## Sc2HfO5 [Cmc2_1], -3.6% strain along [100], no Poisson relaxation
WC results
remark: doubtful
effective mass of electrons: 1.63 m_e

## YScTaNbO8 [P2]
DFT (r2SCAN) results
effective mass of electrons: 2.25 m_e

## GeSi2N4 [R3m], under 4 GPa pressure
TPSS results
effective mass of electrons: 0.36 m_e

## InGa3Al2N6 [Pm], +2% uniaxial strain along [010]
DFT (r2SCAN) results
effective mass of electrons: 0.20 m_e

## PbHgTe2 [P3m1]
DFT (LDA) results
remark: doubtful: the gap is so narrow that the bands may be inverted
effective mass of electrons: 0.26 m_e

## ordered CdS0.25Se0.25Te0.5 [Pm], under 1 GPa pressure
PBE+D3 results
effective mass of electrons: 0.06 m_e

## Cu2PbO2 [C2/c], applied [100]–[010] shear of +4.5%
DFT (LDA) results
effective mass of electrons: 0.36 m_e

## Cs2SiP2 [Ibam], uniaxial strain ∥ [010]: -0.5%
DFT-PBEsol results
effective mass of electrons: 0.54 m_e

## CuAlSi2O6 [C2/c]
DFT-PBE results
effective mass of electrons: 0.63 m_e

## Al3PAs2 [Cmc2_1], uniaxial strain ∥ [010]: +1.5%
PBEsol+D3 results
effective mass of electrons: 0.31 m_e

## SnGeBi2Te5 [P1], P1 atomic arrangement with 56% mixed pairs
PW91 results
remark: doubtful
effective mass of electrons: 0.14 m_e

## Ge3Si3N8 [R3], -1% biaxial strain in the (10-10) plane
DFT-PBEsol results
effective mass of electrons: 0.38 m_e